{"formula": "unsupported 8-cation-layer (101) slab cleaved from ferroelectric o-ZrO₂ (Pca21)", "case": "polar along c, added NH₂⁻/H⁺ ion pairs at 1 per 37 Å² cell, anion on the positive face and cation on the negative", "xc": "r2SCAN on r2SCAN+rVV10 geometries", "remark": "not checked against measurements", "γ_surf (mean of both faces, relative to the crystal and free NH3 at 0 K) [J m-2]": 1.36, "relative energy (references: bulk monoclinic P21/c and free NH₃, 0 K) [meV per cation]": 443.5, "parent-crystal ΔE vs. bulk monoclinic (P21/c) [meV per cation]": 50.0, "ΔE per surface charge pair added by NH₃ uptake, vs. the bare slab (negative if favorable) [eV]": -2.503}
{"formula": "a free-standing (010) film of 6 cation layers cut from non-polar orthorhombic (Pbcn) HfO2", "case": "indexed on a 4.9 × 5.7 × 5.2 Å cell, bare", "xc": "HSE06 on r2SCAN+rVV10 geometries", "remark": "not checked against measurements", "γ_surf (mean of both faces) [J m-2]": 1.41, "ΔE vs. bulk monoclinic (P21/c) [meV per cation]": 440.1, "parent-crystal ΔE vs. bulk monoclinic (P21/c) [meV per cation]": 65.5, "absolute value of the vacuum-level discontinuity across the film [eV]": 0.00}
{"formula": "freestanding (100)-oriented monoclinic Hf₀.₅Zr₀.₅O₂ (P21/c) thin film with a thickness of 8 cation layers", "case": "alternating Hf and Zr planes, bare surfaces", "xc": "r2SCAN on r2SCAN+rVV10 geometries", "remark": "not checked against measurements", "γ_surf (mean of both faces) [J m-2]": 1.83, "ΔE vs. bulk monoclinic (P21/c) [meV per cation]": 392.7, "absolute value of the vacuum-level discontinuity across the film [eV]": 0.00}